Computed values

BaScSiF in P4/nmm, -0.75% biaxial strain in the (100) plane | r²SCAN | lowest zone-center optical phonon frequency (negative if imaginary) 63.77 cm⁻¹
RhCu2Ga in P4/mmm | HSE06 | lowest zone-center optical phonon frequency (negative if imaginary) 142.8 cm⁻¹
cinnabar mercury telluride, strained +2.4% in shear between [112̄0] and [0001] | optB88-vdW | lowest zone-center optical phonon frequency (negative if imaginary) 22.83 cm⁻¹
Cd₇Se₅Te₂ in R3m | PET-OMat-S+D3(BJ) (machine-learned potential) | lowest zone-center optical phonon frequency (negative if imaginary) 14.58 cm⁻¹ | average κ_L at 300 K 2.547 W/m-K | κ_lat ⊥ c at 300 K 2.542 W/m-K | κ_L,c(300 K) 2.556 W/m-K | mean phonon thermal conductivity κ_ph at 300 K, excluding phonon-isotope scattering 2.577 W/m-K